DFT results

Calculations on a surface Al atom (bonded to 2 O, and to 2 F of the adsorbate; 0.9 Å above the adsorbate-free surface's top heavy atom) beside the adsorbed product of the step MoF6 → MoF5* + F* on bare α-Al2O3(0001) (coverage 0.73 per nm²) with PBEsol ΔSCF on r2SCAN+rVV10 geometries (remark: its lab check passed, but had no case like this; its calibration, in a metal, may not carry over; the product may have lower forms) yield a core-level Al 2p3/2 binding energy (from the vacuum level of the adsorbate-free surface, calibrated to one measured line) of 78.68 eV.